First-principles data

formula  space group  method  ρ [g cm⁻³]  mean nearest-neighbour distance [Å]  length of lattice vector a [Å]  cell length c [Å]  ⟨d⟩ from the C site to its 4 NNs [Å]  observed
trigonal SiC  P3m1  PBE  3.052  1.807  3.099  7.869  1.857  SiC (α (6H), P63mc): density = 3.2 g/cm³